Task: estimate the r2SCAN+rVV10 result for C26H42Si2 in P-1.
Answer: n-type DOS effective mass 7.4 m0, effective density of states for electrons at T = 300 K 5e+20 cm^-3, energy separation to the next conduction band 0.00 eV, valence-band hole effective mass 5.9 m0, hole DOS effective mass 7.5 m0 and hole effective density of states (Nv) at 300 K 5.2e+20 cm^-3

Task: estimate the r2SCAN+rVV10 result for Cs2KSn2Cl7 in I4/mmm.
Answer: n-type DOS effective mass 0.93 m0, effective density of states for electrons at T = 300 K 2.3e+19 cm^-3, energy separation to the next conduction band 0.00 eV, valence-band hole effective mass 0.25 m0, hole DOS effective mass 0.62 m0 and hole effective density of states (Nv) at 300 K 1.2e+19 cm^-3